Simulation summary

## amorphous HfO2 with 6.7 F per nm², Br atom (bonded to H, and to Hf of the surface; donating an H bond to F) of intact adsorbed HBr, coverage 0.84 per nm²
r2SCAN on r2SCAN+rVV10 geometries results
remark: one small patch, and a learned potential made the glass; the surface is metastable, as it has a lower form; at best metastable, as a reacted form is lower; a bond of the surface opens
initial-state Bader charge of Br (no core hole): -0.41 e
final-state Bader charge of Br, including the core-hole charge: 0.25 e
increase in the adsorbate's Bader electron population with the core hole (an overestimate of the charge transfer): 0.21

## orthorhombic nickel monosilicide [Pnma], point defect Br_{i}, most stable site, Br takes a site of Si and pushes that atom out, Br next to 6 Ni and 3 Si, one Si atom moved from its own site to a site of Ni, host Ni displaced off the lattice sites
r²SCAN results
q_Bader(Br): -0.39 e
Bader atomic volume of bromine: 17.3 Å3

## tetragonal Ru2Al3 [I4/mmm], Br bound to the Al vacancy, the lowest of the inequivalent Al sites, Br next to 5 Ru and 5 Al
r²SCAN results
q_Bader(Br): -0.54 e
Bader atomic volume of bromine: 16.2 Å3

## Ni2Si [Pnma], Br trapped at a vacancy of Si, Br next to 10 Ni
r²SCAN results
q_Bader(Br): -0.40 e
Bader atomic volume of bromine: 15.4 Å3